First-principles data

[transition-state theory on optB88-vdW//r2SCAN+rVV10] clean copper (111) surface, tricarbonyl(1,3-cyclohexadiene)ruthenium adsorbed on a full inhibitor layer of pyridine (bound by pyridine → C5H4N* + ½ H2; 4.7 per nm²), lateral cell area 1.48 nm², under 10 Pa of gas (remark: not checked against measurements; with estimated vibrations): log10(θ) at adsorption-desorption equilibrium for the intact molecule, 250 °C, reactions ignored = -9.5
[rev-vdW-DF2//r2SCAN+rVV10] clean ruthenium (0001) surface, reaction [C6H5S]* + Ru(EtCp)2 → EtCp* + [C6H5S]Ru(EtCp)* (Ru(EtCp)2 = bis(ethylcyclopentadienyl)ruthenium) at a full inhibitor layer of benzenethiol (bound by PhSH → C6H5S* + ½ H2; 1.9 per nm²), 1.57 nm² surface unit cell (remark: not checked against measurements; from a constrained structure, not a true saddle): TS energy relative to separated reactants = 3.14 eV, activation barrier from the adsorbed state = 3.83 eV
[transition-state theory on rev-vdW-DF2//r2SCAN+rVV10] hydroxylated monoclinic HfO2(-111) surface with 2.3 terminal and 2.3 bridging OH groups per nm², reaction Hf(NEtMe)4 → Hf(NEtMe)3* + NEtMe* (with further changes of bonds; Hf(NEtMe)4 = tetrakis(ethylmethylamido)hafnium), lateral cell area 1.31 nm², under 10 Pa of gas (remark: this method missed its lab check on sticking probabilities; crowded by its periodic images; other bonds change too; the product can fall back, so it assumes a further step that takes 1 s; with estimated vibrations): log10 of net reaction events per site per second at 150 °C, disregarding competing reactions = 2.2, log10 of net reaction events per site per second at 250 °C, disregarding competing reactions = 0.0, log10 of net reaction events per site per second at 350 °C, disregarding competing reactions = -1.5, log10 of net reaction events per site per second at 450 °C, disregarding competing reactions = -3.5
[transition-state theory on rev-vdW-DF2//r2SCAN+rVV10] a-Si3N4 surface bearing 4.3 NH2 groups and 4.3 NH groups per nm², reaction NH2* + OctPO3H2 → C8H18O3P* + NH3 (OctPO3H2 = octylphosphonic acid), lateral cell area 2.33 nm², under 10 Pa of gas (remark: this method missed its lab check on sticking probabilities; its edge-sharing tetrahedra may be unusually reactive; one patch of a glass that a learned potential made; the slab has a lower form): log10(k/s⁻¹) from the adsorbed state at 250 °C = 5.0, lg of the reactive collision probability at the surface at 250 °C = -0.6
[transition-state theory on r2SCAN+rVV10] Si(100)-(2×1):Cl with one Cl per dimer atom, methoxo(methyl)bis(methylcyclopentadienyl)hafnium adsorbed, lateral cell area 1.18 nm², under 10 Pa of gas (remark: not checked against measurements): log10(θ) at adsorption-desorption equilibrium for the intact molecule, 250 °C, reactions ignored = -9.4
[HSE06-D3(BJ)//r2SCAN+rVV10] methylated amorphous SiO2 (a model of SiOCH), with 2.8 Si-CH3 and 1.4 OH per nm², carrying the product of O-H* + Mo(MeCp)(CO)2(NO) → O-Mo(CO)2(NO)* + MeCpH, reaction Mo(CO)2(NO)* + H2 → MoH(CO)2(NO)* + H* (with that H on an atom that held the fragment), 1.45 nm² surface unit cell (remark: not checked against measurements; one patch of a glass that a learned potential made; the slab may have a lower form): activation barrier from the adsorbed state = 0.87 eV, TS energy relative to separated reactants = 0.83 eV, reaction energy to the adsorbed products, relative to the separated reactants = 0.63 eV
[transition-state theory on optB88-vdW//r2SCAN+rVV10] bare W(110), bis(acetylacetonato)dioxomolybdenum adsorbed on a full inhibitor layer of acetic acid (bound by AcOH → C2H3O2* + ½ H2; 7.4 per nm²), less one molecule per cell,, 1.48 nm² cell (remark: not checked against measurements; with estimated vibrations): Arrhenius activation energy of molecular desorption at 250 °C = 0.83 eV, log10 of the rate coefficient for molecular desorption in s⁻¹ at 150 °C = 8.7, log10 of the rate coefficient for molecular desorption in s⁻¹ at 250 °C = 10.6, log10 of the rate coefficient for molecular desorption in s⁻¹ at 350 °C = 11.8
[transition-state theory on HSE06-D3(BJ)//r2SCAN+rVV10] H-terminated 4H-SiC(0001) (one H per surface Si atom), reaction Mo(PhEt)2 → Mo(PhEt)* + PhEt (Mo(PhEt)2 = bis(ethylbenzene)molybdenum), lateral cell area 0.98 nm², under 10 Pa of gas (remark: r2SCAN+rVV10 missed its lab check on sticking probabilities; a lower path may exist; a structure isn't fully relaxed; on the hexagonally stacked one of this polytype's two terraces): lg of the reactive collision probability at the surface at 250 °C = -17.3
[r2SCAN+rVV10] clean TiN(100), reaction Cu(dmap)2 → Cu(dmap)* + dmap* (Cu(dmap)2 = bis(1-dimethylamino-2-propoxo)copper), 1.78 nm² surface unit cell (remark: this method missed its lab check on barriers; a higher saddle may lie on the way; a lower path may exist; a structure isn't fully relaxed): TS energy relative to separated reactants = -3.61 eV
[transition-state theory on rev-vdW-DF2//r2SCAN+rVV10] a-Al2O3 with a surface OH coverage of 7.2 per nm², reaction C4H10O3P* + H2O → BuPO3H2 + OH* at a full inhibitor layer of butylphosphonic acid (bound by BuPO3H2 + OH* → PC4H10O3* + H2O; 5.4 per nm²), lateral cell area 1.11 nm², under 10 Pa of gas (remark: r2SCAN+rVV10 missed its lab check on layers' densities and losses; an upper limit; one patch of a glass that a learned potential made; the reference surface relaxed to a lower form; the slab has a lower form): Arrhenius activation energy of the reaction from the adsorbed state at 250 °C = 0.76 eV, log10(k/s⁻¹) from the adsorbed state at 250 °C = 3.9, lg of the reactive collision probability at the surface at 250 °C = -10.2
[HSE06-D3(BJ)//r2SCAN+rVV10] rutile SnO2(110) with 4.7 nm⁻² terminal OH and 4.7 nm⁻² bridging OH, reaction O-H* + Ru(dmbd)(CO)3 → O-Ru(CO)3(dmbd·H)* (Ru(dmbd)(CO)3 = tricarbonyl(2,3-dimethylbutadiene)ruthenium), 1.29 nm² surface unit cell (remark: not checked against measurements; other bonds change too; sensitive to the slab's thickness): reaction energy to the adsorbed products, relative to the separated reactants = -0.33 eV
[transition-state theory on optB88-vdW//r2SCAN+rVV10] clean distorted cubic-phase TaN(100), acetylacetone (enol) adsorbed, lateral cell area 1.54 nm², under 10 Pa of gas (remark: not checked against measurements; a structure isn't fully relaxed; its electronic state is in doubt; the ideal slab's distortion is peculiar to this cell): log10(θ) at adsorption-desorption equilibrium for the intact molecule, 250 °C, reactions ignored = 0.0
[transition-state theory on ωB97M-V//r2SCAN+rVV10] hydroxylated monoclinic ZrO2 (-111) surface with a bridging OH density of 4.5 nm⁻², bis(acetylacetonato)dioxomolybdenum adsorbed, 1.33 nm² surface unit cell (remark: not checked against measurements; includes a rearrangement of the surface): Arrhenius activation energy of molecular desorption at 250 °C = 1.96 eV, log10 of the rate coefficient for molecular desorption in s⁻¹ at 150 °C = -2.3, log10 of the rate coefficient for molecular desorption in s⁻¹ at 250 °C = 2.2, log10 of the rate coefficient for molecular desorption in s⁻¹ at 350 °C = 5.2, log10 of the rate coefficient for molecular desorption in s⁻¹ at 450 °C = 7.4
[transition-state theory on optB88-vdW//r2SCAN+rVV10] Cu2O(100) with 5.6 bridging OH per 100 Å² (model for the native oxide on copper), reaction [C2H5O]* + HfCl4 → Cl* + [C2H5O]HfCl3 at a full inhibitor layer of ethanol (bound by EtOH + OH* → C2H5O* + H2O; 5.6 per nm²), less one molecule per cell,, lateral cell area 1.43 nm², under 10 Pa of gas (remark: not checked against measurements; from a constrained structure, not a true saddle; in the adsorbed product the ligand only bridges to the surface; other bonds change too; the top may be a constrained point on the way into the layer; with estimated vibrations): log10 of net reaction events per site per second at 150 °C, disregarding competing reactions = -0.2, log10 of net reaction events per site per second at 250 °C, disregarding competing reactions = -0.2, log10 of net reaction events per site per second at 350 °C, disregarding competing reactions = -0.3
[transition-state theory on ωB97M-V//r2SCAN+rVV10] amorphous MoO3 slab with a surface OH density of 4.1 per nm², modeling the native oxide on molybdenum, reaction [C2H5O]* + MoO2Cl2 → Cl* + [C2H5O]MoO2Cl at a full inhibitor layer of ethanol (bound by EtOH + OH* → C2H5O* + H2O; 3.4 per nm²), lateral cell area 1.46 nm², under 10 Pa of gas (remark: not checked against measurements; a structure isn't fully relaxed; from a constrained structure, not a true saddle; one patch of a glass that a learned potential made; with estimated vibrations): Arrhenius activation energy of the reaction from the adsorbed state at 400 °C = 0.42 eV, log10(k/s⁻¹) from the adsorbed state at 400 °C = 10.1, log kb (base 10, backward reaction, s⁻¹) at 400 °C = 11.3, lg of the reactive collision probability at the surface at 400 °C = -2.7